Simulation summary

## amorphous Si3N4 with 4.3 NH2 and 4.3 NH per nm², reaction PH3 → PH2* + H* (with the H going to the surface's N, opening one of the surface's Si-N bonds), 1.16 nm² cell, gas at 10 Pa
transition-state theory on HSE06-D3(BJ)//r²SCAN+rVV10 results
remark: r2SCAN+rVV10 missed its lab check on sticking probabilities; an unconfirmed saddle; its edge-sharing tetrahedra may be unusually reactive; one patch of a glass that a learned potential made; the saddle may be that of another motion; the slab has a lower form; with estimated vibrations
Arrhenius activation energy referenced to the adsorbed state at 250 °C: 0.98 eV
log10 k_fwd (k_fwd in s⁻¹, adsorbed reactant) at 250 °C: 1.5
log10 of the reverse rate constant in s⁻¹ at 250 °C: 6.0
log10(r_fwd / s⁻¹) per site at 250 °C, reverse reaction neglected: -5.7